Simulation summary

ordered Mg0.125Zn0.875Se (F-43m), Cl at the Se position (Cl(Se)), an ordered alloy, on the 16e site with 3 Zn + 1 Mg neighbours at a mean 2.47 Å by r2SCAN with HSE06 band edges (remark: this method missed its lab check) -> upper limit of the stable charge-state range 1 e, minimum stable charge q_min 0.00 e
galena (PbS) (Fm-3m), B at the S position (B(S)) by r2SCAN+rVV10 with HSE06 band edges (remark: such peaks were too low in GaN; this method missed its lab check on levels) -> emission peak energy for radiative electron capture in charge state -2 0.33 eV
NiSi (Pnma), Os at the Si position (Os(Si)), rich limits set by the pure elements or spontaneous vacancies, ignoring other compounds by optB86b-vdW on r2SCAN geometries (remark: not checked against measurements) -> defect formation energy of dissolved Os, Ni-rich chemical potentials, bulk Os reference 2.11 eV, defect formation energy of dissolved Os, Si-rich chemical potentials, bulk Os reference 3.09 eV
one vanadium atom on free-standing monolayer 1H-WSe2 with a vacancy of one tungsten and all its six selenium neighbours by rev-vdW-DF2 on r2SCAN+rVV10 geometries (remark: the same calculation in r2SCAN+rVV10 missed its lab check; includes a lasting relaxation of the sheet; the empty opening is metastable) -> E_ads at the most favorable site, referenced to the isolated atom, positive for binding 6.80 eV, energy at the penetration transition state, referenced to the free atom -5.92 eV, lowest-energy-site energy with respect to an adatom on the pristine monolayer -5.03 eV, energy change from an adatom on the pristine sheet to the transition state for crossing the sheet -4.15 eV
gaseous W(SiHCl2)Br4 by ωB97M-V//ωB97X-D3(BJ) -> spin multiplicity of the ground state 2
adsorbate-free AlN(11-20), reaction Si2H6(g) → SiH3* + SiH3* (dissociative adsorption; SiH3 goes to the N atom and SiH3 to the Al atom) at two bonded surface atoms (bare Al and bare N), 1.07 nm² cell by r2SCAN+rVV10 (remark: not checked against measurements) -> energy change on reactant adsorption (adsorbed minus separated) -1.76 eV, reaction energy ΔE_r with respect to the isolated reactants -2.26 eV
Ag segregant at the coincidence interface between Mo(110) and β-Si3N4(0001), one solute atom per 1.05 nm², matched at 15:2 surface cells, rotated by 19.5°, Si3N4 strained by 3.6% and 1.5% by DFT (PBEsol) (remark: the same calculation in r2SCAN missed its lab check; an idealized interface, with no sites tried inside the Si3N4; the fracture surfaces are metastable) -> Rice-Wang change in work of separation per solute atom, solute on the Mo fracture surface (negative if embrittling) -0.60 eV
amorphous In-Ga-Zn-O (In:Ga:Zn = 3:2:1), O atom (of a hydroxyl; neighbours Ga at 1.90 Å (which has 4 O), In at 2.21 Å (6 O); H at 0.976 Å; 0.98 Å from the defect) at interstitial H (charge +1; as a hydroxyl; nearest metals Ga at 2.4 Å, Ga at 2.7 Å, In at 2.8 Å, Ga at 3.1 Å and Ga at 3.4 Å), 1 eV broadening, energy scale calibrated to ZnO's measured peak by r2SCAN with half a core hole (remark: such values missed their lab check; a learned potential made the glass) -> E_onset (O K-edge, σ = 0.25 Mb) 534.26 eV, E_centroid (O K-edge XAS, 528–548 eV) 540.12 eV, energy of the absorption maximum in the single-peaked O K-edge spectrum 538.9 eV
zincite (ZnO), Ag at the Zn position complexed with Na at the Zn position (Ag(Zn)–Na(Zn)), in its lowest form at each charge by DFT (r2SCAN) (remark: a doubtful electronic state; not checked against measurements) -> lowest eigenvalue of the elastic dipole tensor in charge state 0 (positive for lattice expansion) 7.7 eV, intermediate principal elastic dipole component, charge 0 (sign convention: positive = expansive) 8.8 eV, maximum eigenvalue of the elastic dipole tensor P_ij for q = 0 (positive = expansive) 11.8 eV
amorphous In-Zn-O with In:Zn = 1:5, H atom (neighbours Zn at 1.58 Å (which has 3 O), Zn at 1.81 Å (4 O), Zn at 2.16 Å (4 O); nearest O at 2.40 and 2.67 Å) at interstitial H (charge -1; as H on metal; nearest metals Zn at 1.6 Å, Zn at 1.8 Å, Zn at 2.2 Å, Zn at 3.3 Å and Zn at 3.3 Å) by HSE06 on r2SCAN geometries (remark: such values missed their lab check, which had only other elements; a learned potential made the glass; usually not the lowest form at this charge; includes a lasting rearrangement of the glass) -> C_Q (e²qQ/h) of ²H 0.059 MHz, η_Q 0.61
Al7BN8 (Cm), Cr interstitial defect (Cr(i)), an ordered alloy by DD-RSH-CAM (remark: a lower state may be missing; less sure for a partly filled d or f shell; this method missed its lab check) -> (+/3+) level relative to the valence band maximum 2.76 eV, (+/3+) level's depth below the conduction band minimum 3.13 eV, (0/+) level relative to the valence band maximum 3.66 eV, (0/+) level's depth below the conduction band minimum 2.23 eV
interstitial hydrogen near the interface of amorphous SiO2 on (010) β-Ga2O3, 1.6 Å into the amorphous SiO2 from interface 2, bonded to 1 O at charge +1, bonded to 1 Ga at charge -1, Fermi level at the VBM of β-Ga2O3, against H2 molecules by DFT (r2SCAN) (remark: one site in one model; its depth differs with its charge; not checked against measurements) -> E_form(q = -1) 2.70 eV
amine-functionalized monoclinic HfO2(001) bearing 3.8 bridging NH2 and 3.8 bridging OH groups per square nanometer, O atom (bonded to H and C; donating an H bond to O) of intact adsorbed HCOOH, coverage 0.95 per nm² by r2SCAN ΔSCF on r2SCAN+rVV10 geometries (remark: not checked against measurements; the surface is metastable, as it has a lower form; at best metastable, as a reacted form is lower) -> O 1s binding energy shift relative to O bonded to H and C in gas-phase HCOOH -1.97 eV, initial-state term of the O 1s core-level binding-energy shift relative to O with H and C neighbours in gaseous HCOOH -0.08 eV, final-state contribution to the O 1s core-level shift vs. gas-phase HCOOH O bonded to H and C -1.89 eV
Ni3Al (Pm-3m), S migration by the interstitial mechanism by r2SCAN+rVV10 + harmonic transition-state theory on rescaled r2SCAN geometries and vibrations (remark: not checked against measurements; run without spin, though r2SCAN would give the crystal moments; most of the impurity would be trapped at vacancies, so a measured diffusivity would be lower) -> log10 diffusivity (m²/s, T = 100 °C) -29.0, log10 diffusivity (m²/s, T = 400 °C) -18.3, log10 diffusivity (m²/s, T = 800 °C) -13.4, diffusion activation energy Q (from the slope of the Arrhenius plot at 400 °C) 1.77 eV, common logarithm of the diffusion frequency factor D₀ in m²/s at 400 °C -5.1
the aqueous reaction H2O + Sc(OH)2(NHScF(OH)(H2O))(H2O) → Sc(OH)2(NH2)(H2O) + ScF(OH)2(H2O), undissociated molecules at 1 mol/L in pure water, no explicit solvent by DLPNO-CCSD(T)/CBS//B3LYP-D4 plus ωB97M-V/SMD solvation (remark: checked against only a few measurements) -> reaction free energy at 25 °C -46.9 kJ/mol
amorphous In-Ga oxide (In:Ga = 1:1), In atom (neighbours O at 2.08, 2.10, 2.12, 2.16 and 2.17 Å; nearest metal Ga at 3.26 Å; 1.92 Å from the defect) at an O vacancy (charge +2; the missing O was bonded to 1 In and 2 Ga; nearest metals Ga at 1.8 Å, In at 1.9 Å, Ga at 2.9 Å, Ga at 3.2 Å and In at 3.7 Å) by DFT (r2SCAN) (remark: not checked against measurements; a learned potential made the glass; without the cell's charged background, about 0.2 eV higher per unit of positive charge; with the core hole its sign may differ) -> ΔE_B(In 1s, initial state) with respect to the pristine-film In average 0.04 eV, In 1s binding energy shift in the initial-state approximation, relative to the same atom without the defect 0.46 eV